Computed values

Crystal, Space group, Theory, Remark, net magnetization [Bohr magnetons per atom]
monoclinic AlCdCuS3, No. 8, r2SCAN, -, 0.00
hexagonal GaPt, No. 194, PBEsol, -, 0.00
tetragonal Gd2Hg, No. 139, r2SCAN+rVV10, -, 5.38
1T-S2Ta, No. 164, r2SCAN, -, 0.00
Al31Si, Pm-3m, r2SCAN, -, 0.00
orthorhombic In5Y3, No. 63, r2SCAN+rVV10, -, 0.00
orthorhombic O3RhY, No. 62, HSE06, -, 0.00
monoclinic GaSc4Te3, No. 13, r2SCAN, -, 0.00
GdHf2N3, P-3m1, r2SCAN, -, 0.00
tetragonal Al4Nb2Tb, No. 139, r2SCAN, 4f moments left out, 0.00
rutile FeO2, -, r2SCAN, -, 0.00
hexagonal ordered Ga0.5Al0.5Te, No. 187, HSE06, -, 0.00
SrLaAl3O7, Cmm2, r2SCAN, -, 0.00
triclinic Co2Ni13, No. 2, r2SCAN, -, 0.87
monoclinic Ga2Sr3, No. 15, r2SCAN+rVV10, -, 0.00
monoclinic ScTe4Zr2, No. 12, r2SCAN+rVV10, -, 0.00